Compound & Symmetry & Method & Remark & Result \\
\hline
Sc2TcCo & Fm-3m & r2SCAN+rVV10 & - & maximum local moment m$_{max}$ 1.33 Bohr magnetons; magnetization 0.00 T; abs((N_↑ − N_↓)/(N_↑ + N_↓)) at E$_F$ 0.00 %; min(E$_{non}$-FM) − E$_{FM}$ -161 meV per magnetic atom \\
hexagonal scandium chromium telluride ScCrTe$_3$ & #182 & HSE & the magnetic order is undecided & maximum local moment m$_{max}$ 3.29 Bohr magnetons; magnetization 0.00 T \\
monoclinic MgMnV(BO$_3$)$_2$ & #10 & r²SCAN & - & maximum local moment m$_{max}$ 4.17 Bohr magnetons; magnetization 0.00 T; min(E$_{non}$-FM) − E$_{FM}$ -67.2 meV per magnetic atom \\
AcZn2 & P63/mmc & r²SCAN & - & maximum local moment m$_{max}$ 0.15 Bohr magnetons; magnetization 0.12 T; abs((N_↑ − N_↓)/(N_↑ + N_↓)) at E$_F$ 6 % \\